Computed values

amorphous InGaZnO4 of low density (4.75 g/cm³), In atom (bonded to 5 O and 1 H; to 5 O without the defect; 2.04 Å from the defect) at an O vacancy holding two H (charge 0; as two H on metals; the missing O was bonded to 2 In and 1 Ga; nearest metals Ga at 1.7 Å, In at 2.0 Å, In at 2.4 Å, Ga at 3.3 Å and Zn at 3.8 Å) by r2SCAN (remark: not checked against measurements; a learned potential made the glass; with the core hole its sign may differ) => initial-state indium 1s core-electron binding energy minus its mean value in the film without defects 0.09 eV, initial-state In 1s core-level binding energy shift relative to the same atom in the defect-free structure -0.19 eV